compound & case & functional & remark & isotropic ¹⁷O hyperfine coupling [MHz] & principal ¹⁷O hyperfine value (smallest in size) [MHz] & principal ¹⁷O hyperfine value (middle in size) [MHz] & principal ¹⁷O hyperfine value (largest in size) [MHz] \\
\hline
a-In–Ga–Zn–O with cation ratio In:Ga:Zn = 1:1:4 & O atom (neighbours Zn at 1.90 Å (which has 4 O), Zn at 1.95 Å (4 O), Zn at 1.95 Å (3 O), Zn at 2.11 Å (4 O); 3.54 Å from the defect) at an O vacancy (charge +1; the missing O was bonded to 4 Zn; nearest metals Zn at 1.8 Å, Zn at 2.1 Å, Zn at 3.1 Å, Zn at 3.2 Å and In at 3.4 Å) & r2SCAN & not checked against measurements; a learned potential made the glass; it may ionize in a larger cell; this form is never the stable one in HSE06 & -42.7 & -33.7 & -33.8 & -60.5 \\
amorphous InGaZnO4 (cooled at 270 K/ps) & O atom (neighbours Ga at 1.94 Å (which has 3 O), In at 2.11 Å (5 O), In at 2.20 Å (5 O), In at 2.28 Å (6 O); 3.57 Å from the defect) at an O vacancy holding one H (charge 0; as H on metal; the missing O was bonded to 2 In and 1 Ga; nearest metals Ga at 1.9 Å, In at 2.3 Å, Zn at 2.7 Å, In at 2.7 Å and In at 3.6 Å) & LAK on r²SCAN geometries & not checked against measurements; a learned potential made the glass; it may ionize in a larger cell; this form is never the stable one in HSE06 & -78.4 & -69.3 & -69.5 & -96.6 \\
non-crystalline In-Ga oxide of metal composition In:Ga = 1:5 & O atom (neighbours Ga at 1.87 Å (which has 4 O), Ga at 1.89 Å (4 O), In at 2.17 Å (4 O); 6.4 Å from the defect) at an O vacancy holding one H (charge 0; as H on metal; the missing O was bonded to 1 In and 2 Ga; nearest metals Ga at 1.9 Å, In at 2.2 Å, Ga at 2.3 Å, Ga at 3.1 Å and Ga at 3.5 Å) & r2SCAN & not checked against measurements; a learned potential made the glass; this form is never the stable one in HSE06 & -65.9 & -56.4 & -56.7 & -84.5 \\
amorphous Ga2O3 & O atom (neighbours Ga at 1.85 Å (which has 4 O), Ga at 1.88 Å (4 O), Ga at 1.88 Å (2 O); 2.6 Å from the defect) at an O vacancy holding one H (charge 0; as H on metal; the missing O was bonded to 3 Ga; nearest metals Ga at 1.9 Å, Ga at 2.2 Å, Ga at 2.3 Å, Ga at 3.0 Å and Ga at 3.5 Å) & r2SCAN & not checked against measurements; a learned potential made the glass; this form is never the stable one in HSE06 & -81.0 & -71.0 & -72.0 & -101 \\
a-In–Ga–Zn–O with cation ratio In:Ga:Zn = 1:4:1 & O atom (neighbours Ga at 1.84 Å (which has 4 O), Ga at 1.89 Å (4 O), Ga at 1.94 Å (4 O); 2.73 Å from the defect) at an O vacancy (charge +1; the missing O was bonded to 2 Ga and 1 Zn; nearest metals Ga at 1.7 Å, Zn at 1.7 Å, Ga at 2.9 Å, Ga at 3.1 Å and Ga at 3.3 Å) & LAK on r²SCAN geometries & not checked against measurements; a learned potential made the glass; this form is never the stable one in HSE06 & -66.6 & -58.4 & -58.5 & -82.9 \\
non-crystalline Ga-Zn oxide of metal composition Ga:Zn = 1:2 & O atom (neighbours Ga at 1.84 Å (which has 4 O), Zn at 1.92 Å (3 O), Zn at 1.93 Å (4 O); 2.74 Å from the defect) at an O vacancy with one H 2.1 Å away (charge 0; as H on metal; the missing O was bonded to 1 Ga and 3 Zn; the metals nearest to the vacant site are Ga at 1.7 Å, Zn at 2.1 Å, Zn at 2.4 Å, Zn at 2.4 Å and Zn at 3.3 Å) & r2SCAN & not checked against measurements; a learned potential made the glass; it may ionize in a larger cell; this form is never the stable one in HSE06 & -115 & -106 & -106 & -132 \\
amorphous Ga-Zn oxide (Ga:Zn = 1:1) & O atom (neighbours Ga at 1.84 Å (which has 4 O), Zn at 1.97 Å (4 O), Zn at 2.02 Å (3 O), Zn at 2.18 Å (4 O); 2.63 Å from the defect) at an O vacancy holding one H (charge 0; as H on metal; the missing O was bonded to 1 Ga and 3 Zn; nearest metals Zn at 1.7 Å, Zn at 2.0 Å, Ga at 2.2 Å, Zn at 2.7 Å and Zn at 3.0 Å) & HSE06 on r²SCAN geometries & not checked against measurements; a learned potential made the glass; it may ionize in a larger cell; this form is never the stable one in HSE06 & -103 & -95.0 & -95.0 & -119 \\
a-In–Ga–Zn–O with cation ratio In:Ga:Zn = 2:3:1 & O atom (neighbours Ga at 1.87 Å (which has 4 O), Ga at 1.90 Å (5 O), In at 2.16 Å (3 O); 2.65 Å from the defect) at an O vacancy with one H 2.3 Å away (charge 0; as H on metal; the missing O was bonded to 2 In and 1 Ga; the metals nearest to the vacant site are Ga at 1.7 Å, In at 1.8 Å, In at 2.5 Å, Ga at 2.9 Å and Zn at 3.1 Å) & r2SCAN & not checked against measurements; a learned potential made the glass; this form is never the stable one in HSE06 & -63.2 & -56.5 & -56.6 & -76.4 \\
amorphous Ga-Zn oxide (Ga:Zn = 1:5) & O atom (neighbours Zn at 1.87 Å (which has 2 O), Zn at 1.89 Å (4 O), Zn at 1.89 Å (4 O); 5.05 Å from the defect) at an O vacancy holding one H (charge 0; as H on metal; the missing O was bonded to 2 Ga and 1 Zn; nearest metals Ga at 1.7 Å, Zn at 2.0 Å, Ga at 2.9 Å, Zn at 3.0 Å and Zn at 3.3 Å) & LAK on r²SCAN geometries & not checked against measurements; a learned potential made the glass; it may ionize in a larger cell; this form is never the stable one in HSE06 & -57.0 & -50.6 & -50.9 & -69.5 \\
a-In–Ga–Zn–O with cation ratio In:Ga:Zn = 3:1:2 & O atom (neighbours Ga at 1.83 Å (which has 4 O), In at 2.06 Å (6 O), In at 2.13 Å (4 O); 3.26 Å from the defect) at an O vacancy with one H 2.7 Å away (charge 0; as H on metal; the missing O was bonded to 1 In, 1 Ga and 2 Zn; the metals nearest to the vacant site are Ga at 1.7 Å, In at 2.0 Å, Zn at 2.8 Å, Zn at 3.0 Å and Zn at 3.0 Å) & r2SCAN & not checked against measurements; a learned potential made the glass; it may ionize in a larger cell; this form is never the stable one in HSE06 & -40.3 & -32.1 & -32.3 & -56.4 \\
non-crystalline In-Ga oxide of metal composition In:Ga = 3:1 & O atom (neighbours In at 2.06 Å (which has 5 O), In at 2.07 Å (5 O), In at 2.14 Å (5 O); 1.8 Å from the defect) at an O vacancy with one H 3.2 Å away (charge 0; as H on metal; the missing O was bonded to 4 In; the metals nearest to the vacant site are In at 1.9 Å, In at 2.0 Å, In at 2.4 Å, In at 3.8 Å and In at 3.8 Å) & r2SCAN & not checked against measurements; a learned potential made the glass; it may ionize in a larger cell; this form is never the stable one in HSE06 & -46.8 & -40.5 & -41.2 & -58.6 \\
a-In–Ga–Zn–O with cation ratio In:Ga:Zn = 3:1:1 & O atom (neighbours Ga at 1.85 Å (which has 3 O), In at 2.15 Å (5 O), In at 2.32 Å (5 O), In at 2.34 Å (5 O); 2.86 Å from the defect) at an O vacancy holding one H (charge 0; as H on metal; the missing O was bonded to 2 In and 2 Zn; nearest metals Zn at 1.8 Å, In at 2.1 Å, Zn at 2.5 Å, In at 2.5 Å and Zn at 3.7 Å) & HSE06 on r²SCAN geometries & not checked against measurements; a learned potential made the glass; it may ionize in a larger cell; this form is never the stable one in HSE06 & -65.6 & -56.7 & -57.0 & -83.1 \\
non-crystalline In-Zn oxide of metal composition In:Zn = 5:1 & O atom (neighbours In at 2.14 Å (which has 6 O), In at 2.19 Å (6 O), In at 2.21 Å (6 O), In at 2.24 Å (4 O); 2.81 Å from the defect) at an O vacancy with one H 2.5 Å away (charge 0; as H on metal; the missing O was bonded to 3 In and 1 Zn; the metals nearest to the vacant site are In at 2.0 Å, In at 2.4 Å, In at 2.5 Å, In at 2.5 Å and Zn at 3.7 Å) & r2SCAN & not checked against measurements; a learned potential made the glass; it may ionize in a larger cell; this form is never the stable one in HSE06 & -64.4 & -54.1 & -54.4 & -84.8 \\